Computed values

With HSE06@PBE, we obtain for the lutetium bismuth aluminum oxide LuBiAl$_2$O$_6$ (#123) (pressurized to 5 GPa) a calculated band gap of 4.4 eV.